Q: What does PBEsol ΔSCF on r2SCAN+rVV10 geometries give for a surface Hf atom (bonded to 6 O, and to S of the adsorbate; 1.0 Å below the adsorbate-free surface's top heavy atom) beside reacted EtSH (split into C2H5S (on Hf) and H (on O)) on bare m-HfO2(001) surface (coverage 0.95 per nm²) (remark: its lab check passed, but had no case like this; the surface is metastable, as it has a lower form; other products may be lower; less sure for a transition metal in a compound)?
A: The Hf 4f7/2 binding energy shift relative to the substrate peak is 0.15 eV.